Calculated properties

Task: estimate the DFT (r2SCAN) result for an O vacancy holding one H in amorphous In-Al-Zn oxide (In:Al:Zn = 3:1:2) (remark: a learned potential made the glass; not checked against measurements).
Answer: site-to-site standard deviation of the H incorporation energy into the vacancy from H2 gas, per H, q = 0 (empty) and q = +1 (filled), EF at the CBM 0.62 eV and site-to-site standard deviation of the H incorporation energy into the vacancy from H2 gas, per H, q = +2 (empty) and q = +1 (filled), EF at the CBM 0.44 eV

Task: estimate the DFT (r2SCAN) result for H_O (one H on an O site) in amorphous In-Sn-Zn oxide with In:Sn:Zn = 4:1:1 (remark: a learned potential made the glass; not checked against measurements).
Answer: site-to-site standard deviation of the H incorporation energy into the vacancy from H2 gas, per H, q = 0 (empty) and q = +1 (filled), EF at the CBM 0.27 eV and site-to-site standard deviation of the H incorporation energy into the vacancy from H2 gas, per H, q = +2 (empty) and q = +1 (filled), EF at the CBM 0.46 eV